According to PET-MAD-S 1.6 (machine-learned potential), neutral interstitial strontium (Srᵢ) in Ge1 In7 Sr2 in P4̄m2 (30-atom supercell, referenced to the pure elements) has a defect formation enthalpy ΔH_f of 2.82 eV.
According to r2SCAN, the Ni4 Pt5 (110) surface in I4/mmm (film thickness 11.3 Å) has a ⟨d_NN⟩ of 2.597 angstrom, a z_max − z_min of the slab's atomic positions of 9.387 angstrom and a shortest interatomic distance of 2.539 angstrom.
According to r2SCAN-L, Sc3CuZn2CdSi2 in Amm2 has a formation enthalpy of -0.51 eV atom⁻¹.
At the HISS level, a free-standing 2D crystal of Pt1 S2 Se2 Sn1 in Cm (4L) (remark: doubtful) shows an E_vac − E_VBM of 5.10 eV.
According to optPBE-vdW, a substitutional silver impurity at the copper site (AgCu) in Cu2 O2 Sr1 in I4₁/amd (substituted fraction x = 1/12) (remark: doubtful: it includes the strain energy of another functional's geometry) has a substitution energy of 0.59 eV.
According to PBEsol, the Co1 Fe5 Pt4 (110) surface in Pmmm (film thickness 4.3 Å) has a vacuum work function of 4.92 eV.
According to rev-vdW-DF2, a neutral carbon interstitial (Cᵢ) in Ca3 Mg1 Pd8 in Cm (36-site supercell) has a density of states N(E) averaged over approximately E_F ± 0.4 eV of 0.517 states/eV per atom.
According to HSE06, a film, in (101̄0) orientation, of Ir3 Mg2 Sb1 (ca. 8 Å thick, in the ordered crystal's own setting, outermost Mg sites occupied by Cd) has a computed energy gap of 0.00 eV.
According to SG4, Al4 Cu3 Pt2 in P2/m has a density of states N(E) averaged over approximately E_F ± 0.4 eV of 0.359 states/eV per atom.
At the mTASK level, a neutral In vacancy (site 2 of 2) in YScInN3 in C2 (48-atom cell) shows a computed width of the largest electronic gap close to E_F of 2.847 eV and a computed electronic gap between occupied and empty levels of 0.000 eV.
At the r2SCAN level, a film, in (001) orientation, of As2 Ge1 Ni5 (ca. 11 Å thick, in the ordered crystal's own setting, outermost As sites occupied by P) shows a vacuum work function of 5.32 eV.
According to r2SCAN+rVV10, Cl substituting for Te (site 2 of 2) in Ta2MoSe4Te2 in P3m1 (1 in 8) has a cell parameter a of 3.465 angstrom, a c of 20.34 angstrom, a ⟨d⟩ from the doped site to its 3 NNs of 2.470 angstrom and a change in average atomic volume of -2.352 %.
At the r2SCAN+SOC level, a neutral gold-on-platinum antisite defect (AuPt) (site 1 of 2) in Au1 Pt4 Zn10 in C2/m (45-atom supercell, referenced to the pure elements) (remark: doubtful: it includes the strain energy of another functional's geometry) shows a defect formation enthalpy ΔH_f of 0.55 eV.
According to PBEsol, the (010) surface of Pd5Se in C2/m (8.7 Å film) has a surface energy of 1.25 J m-2.
At the r2SCAN level, a neutral silver vacancy (VAg) (next to 8 Ag, 3 Mg and 1 Y) in Ag6 Mg1 Y1 in C2/m (32-site supercell) shows an avg. 1NN radial relaxation around the defect (+ outward, − inward) of -0.020 angstrom and a displacement d_max of the most displaced host atom of 0.232 angstrom.
According to r2SCAN, the Au1 Mo1 Ti2 (110) surface in Fm3̄m (film thickness 4.5 Å) has a surface energy of 2.00 J m-2.
According to PBEsol, RhCo4 in I4/mmm has a polycrystalline shear wave velocity of 3.356 km/s and a Debye temperature (elastic) of 498.9 K.
At the PET-OMat-S (machine-learned potential) level, the Au1 Ba2 Mg1 (110) surface in P4/mmm (film thickness 8.5 Å) shows a surface energy of 0.32 J m-2.
According to PBEsol, Ag1 Au2 Ga2 Sc1 in P3̄m1 has a lowest zone-center optical phonon frequency (negative if imaginary) of 34.79 1/cm.
At the mBEEF level, the Sc2 Se3 (010) surface in P2₁/m (film thickness 9.5 Å) (remark: doubtful: it includes the strain energy of another functional's geometry) shows a surface energy of 0.69 J m-2.
At the HSE06 level, a neutral phosphorus vacancy (VP) (next to 4 Ga) in Al1 As3 Ga4 P2 in P1 (30-atom supercell, referenced to the pure elements) (remark: doubtful: it includes the strain energy of another functional's geometry) shows a defect formation enthalpy ΔH_f of 3.82 eV.
According to HSE06, the Ba2 Ga1 Pd1 Rh1 (101) surface in P4/nmm (film thickness 8.5 Å) (remark: doubtful: it includes the strain energy of another functional's geometry) has a surface energy of 0.67 J m-2.
At the HSE06 level, a substitutional cerium impurity at the lanthanum site (CeLa) in La1 Pd7 in Fm3̄m (substituted fraction x = 1/4) shows a substitution energy of -1.02 eV.
At the r2SCAN+SOC level, Ag5 Mg4 Zr1 in P4/mmm shows a density of states N(E) averaged over approximately E_F ± 0.2 eV of 0.449 states/eV per atom.